Simulation summary

crystal  space group  case  method  remark  result
Mg₄H₂O₅  P3̄m1, trigonal  2D sheet, 2-layer-thick film  LDA  -  direction-averaged hole mass mh (harmonic mean) 0.763 m_e
θ-CuAl₂(101) slab  I4/mcm, tetragonal  7.6 Å thick  EAM (force field)  -  surface energy per unit area 1.22 J/m^2
In₃Mg(100) slab  I4/mmm, tetragonal  11.5 Å thick  r2SCAN  -  surface energy per unit area 0.49 J/m^2
ordered MgSe₀.₄Te₀.₆  C2/m, monoclinic  Mn_Mg (site 3 of 3), 1 in every 15 substituted  WC  doubtful: it includes the strain energy of another functional's geometry  substitution energy E_sub 1.91 eV
TaVC₂(112̄0) slab  R3̄m, rhombohedral  4.6 Å thick  r2SCAN  doubtful: it includes the strain energy of another functional's geometry  surface energy per unit area 3.51 J/m^2
KRbSn2O3  R-3m  Sb substituting for Sn, 1 in 8  PBEsol  doubtful  total spin magnetic moment of the cell 0.405 μ_B; highest spin moment of any atom 0.048 μ_B
2H-molybdenum ditelluride  P6₃/mmc, hexagonal  V_Mo (q = 0), in the molybdenum-rich limit, using a cell of 24 atoms  LDA  doubtful: it includes the strain energy of another functional's geometry  E_form 3.09 eV
ZrTiNbN3  P3m1  (11-20) surface, 4.6 Å film  r2SCAN  -  DOS within ~0.2 eV of EF 0.593 states/eV per atom